Within r²SCAN, an In atom (bonded to 5 O at 2.08 to 2.22 Å) (the lower in coupling of 2 such) in amorphous In-Zn oxide (In:Zn = 5:1) (defect-free, quenched sample 5) (remark: such values missed their lab check, which had only other elements; a learned potential made the glass) is found to have a quadrupole coupling constant C_Q of ¹¹⁵In of 242 MHz and an EFG asymmetry parameter η of 0.29.